crystal, symmetry, case, functional, remark, result
"Pt(111) slab, initially bare, with O surface coverage of 22.5 atoms per square nanometre", -, 0.80 nm^2 surface supercell, r²SCAN+rVV10, "a rebuilt layer, which a real surface needn't reach; r2SCAN+rVV10's magnetism here may be an artefact", "⟨q_Bader⟩ before modification, lifted surface Pt bonded to 6 added O -0.05 e; Bader charge after modification (mean), lifted surface Pt bonded to 6 added O 1.57 e; Pt–Pt distance prior to modification, averaged over the intact back bonds of a lifted surface Pt that ends up bound to 6 added O 2.776 Å; final (post-modification) average length of the surviving Pt–Pt back bonds of a lifted surface Pt that has gained 6 O from the added atoms 3.185 Å"
a-SiO2, -, "one Ne atom, single-cell bottleneck in a ring containing 6 silicon and 6 oxygen atoms, center-to-nearest-atom distance 2.3 Å in the pristine glass, closest approach 2.51 Å between Ne and O", rev-vdW-DF2 on r²SCAN+rVV10 geometries, not checked against measurements; a learned potential made the glass, "gas permeation barrier, taken as the maximum insertion energy along the easiest path through the glass with respect to the free gas 0.42 eV; migration energy E_m (deepest site to the peak of the lowest-barrier path across the glass) 0.53 eV"
the gas-phase reaction SnH3I → SnH2I + H, -, -, a collision-limit estimate on r²SCAN-D4//PBE0-D3(BJ), not checked against measurements, log10 of an upper bound on the high-pressure rate constant in s⁻¹ at 200 °C -15.0; log10 of an upper bound on the high-pressure rate constant in s⁻¹ at 300 °C -9.4; log10 of an upper bound on the high-pressure rate constant in s⁻¹ at 400 °C -5.5
"aqueous conversion of [Cu(CH3S)(H2O)4]⁺ (square pyramidal, doublet, ligand bound by 1 thiol S) to [Cu(CH3S)(H2O)3]⁺ (tetrahedral, doublet, ligand bound by 1 thiol S)", -, "balanced by liquid water; ligand, in any protonation state: methanethiolate", ωB97M-V/SMD//B3LYP-D4 with no outer waters, not checked against measurements, standard Gibbs free energy change at 25 °C 8.4 kJ/mol
clean silicon (001) surface with a 2×1 reconstruction, -, "reaction SiH2Cl2(g) → SiHCl2* + H* (dissociative adsorption) at facing atoms of two dimer rows (bare Si and bare Si), periodic surface cell, 2.36 nm²", r²SCAN+rVV10, -, d(Si–Si) at the TS (bond formed) 3.01 Å; TS distance between the H and Si atoms that become bonded 1.74 Å; d(Si–H) at the TS (bond cleaved) 1.63 Å; lower bound on the magnitude of the imaginary frequency at the transition state 137 cm-1
"CH2NH* → CH2* + NH* on TiSi2(021) (C49, Si-term., a < c < b)", -, -, RPBE//rev-vdW-DF2, the surface itself rearranges, "E_TS − E_IS, with the adsorbed reactant as initial state 0.87 eV"
TaC(001)/monoclinic HfO2(001)/TaC(001), -, Hf atom (bonded to 6 O at 1.98 to 2.17 Å; 3.4 Å into the monoclinic HfO2(001) from the electrode's outer plane) in a stack, PBEsol ΔSCF on r²SCAN geometries, "atoms' shifts narrowly missed their lab check; one small model of the interface; a final state screened by an electron from the metal, up to 1 eV under the poorly screened one; the oxide's binding energies are probably too high", Hf 4f XPS binding energy difference (solid vs. Fermi level minus gas-phase HfF4 vs. vacuum level) -8.42 eV
reaction C2H6* → 2 CH3* on N-terminated ε-TaN(10-11), -, -, optB88-vdW//rev-vdW-DF2, not checked against measurements, ΔE_rxn (species adsorbed separately) -0.82 eV
Si3N4, P63/m, "β-Si3N4-type structure, in shear on (10-10) along [-12-10], other stresses relaxed", DFT (PBEsol), not checked against measurements; the crystal gives way abruptly, engineering shear strain γ_m corresponding to the stress maximum 24.5 %
hcp Ru, -, cell and coordinates from the r²SCAN meta-GGA, r²SCAN + spin-orbit coupling, -, "ballistic-limit conductance per cross-sectional area, current crossing the (0001) plane 1.66 ×10¹⁵ S/m²; ballistic-limit conductance per cross-sectional area, current crossing the (10-10) plane 1.41 ×10¹⁵ S/m²; ballistic-limit conductance per cross-sectional area, current crossing the (11-20) plane 1.46 ×10¹⁵ S/m²; ballistic-limit conductance per cross-sectional area, current crossing the (10-11) plane 1.61 ×10¹⁵ S/m²"
adsorbate-free Co(0001) surface, -, "ordered monolayer of the amine C18H39N (R-NH2 → RNH2*, R = octadecyl), 3.81 molecules/nm², 1 per cell", BEEF-vdW on rev-vdW-DF2 geometries, this kind of calculation missed its lab check; such changes were mostly too negative, work function shift ΔΦ on coating -2.51 eV
amorphous InGaZnO4, -, "O atom (bonded to 1 In, 1 Ga and 1 Zn; 2.89 Å from the defect) at interstitial H (charge +1; as a hydroxyl; nearest metals Ga at 2.3 Å, Ga at 2.4 Å, Zn at 2.6 Å, Zn at 2.6 Å and Ga at 2.9 Å)", r2SCAN meta-GGA, "not checked against measurements; a learned potential made the glass; without the cell's charged background, about 0.2 eV higher per unit of positive charge; with the core hole its sign may differ", "O 1s binding energy shift in the initial-state approximation, relative to the O mean in the pristine film -0.08 eV; O 1s binding energy shift in the initial-state approximation, relative to the same atom without the defect 0.07 eV"
aqueous-phase [NbO(C2H6O7P2)(OH)(H2O)2], -, "distorted octahedral, singlet, ligand bound by 2 phosphoryl O, protonated at alcohol O and phosphoryl O ×2; ligand, in any protonation state: 1-hydroxyethane-1,1-diphosphonate", B3LYP-D4/C-PCM with no outer waters, -, O–H bond length of the H with the most positive partial charge 0.973 Å; zero-point energy correction 458.0 kJ/mol; niobium coordination number (CN) 6
the gas-phase ligand exchange HfCl4 + SiH3N(CH3)2 → Hf(N(CH3)2)Cl3 + SiH3Cl, -, -, ωB97M-V//ωB97X-D3(BJ), -, Eckart-barrier tunneling enhancement factor at the highest saddle point at 100 °C 1; Eckart-barrier tunneling enhancement factor at the highest saddle point at 200 °C 1; Eckart-barrier tunneling enhancement factor at the highest saddle point at 300 °C 1; Eckart-barrier tunneling enhancement factor at the highest saddle point at 400 °C 1
Nb4CoP, P4/mcc, cell and coordinates from the r²SCAN meta-GGA, LAK, -, "ρ₀λ product along a (constant mean free path approximation) 25.3 ×10⁻¹⁶ Ω m²; ρ₀λ product along c (constant mean free path approximation) 22.0 ×10⁻¹⁶ Ω m²; ρ·λ (constant-MFP model, with ρ taken as 3/Tr σ) 24.1 ×10⁻¹⁶ Ω m²"
gas-phase dissociative electron attachment e⁻ + WCp → W⁻ + Cp, -, -, CCSD(T)//ωB97X-D3(BJ), not checked against measurements; some of this molecule's thresholds have a large triples correction; a ground state's spin is unsure; a structure keeps a stray imaginary mode, reaction threshold energy from thermochemistry at 0 K 2.33 eV